First-principles data

| crystal | space group | method | vacuum work function [eV] |
|---|---|---|---|
| (010)-oriented orthorhombic intermetallic ScMgIn surface | Cmmm | r2SCAN | 3.8 |